N on O's site in amorphous InGaZnO4, mean over sites, Fermi level at the conduction band minimum, against ½N2 and ½O2 by HSE06 (relaxed in HSE06) (remark: a learned potential made the glass; not checked against measurements, and a related check on crystals missed) -> E^f (q = +1) 5.75 eV, E^f (q = 0) 4.71 eV, E^f (q = -1) 3.84 eV
CH2N* on Ru(10-15) by r²SCAN+rVV10//rev-vdW-DF2 (remark: the same calculation in rev-vdW-DF2 missed its lab check) -> formation energy relative to CH4(g), NH3(g) and H2(g) 0.44 eV
Mo(CO)5* on Mo(321) by optB88-vdW//rev-vdW-DF2 (remark: the same calculation in rev-vdW-DF2 missed its lab check) -> energy of formation from Mo(s), CH4(g), H2O(g) and H2(g) 4.28 eV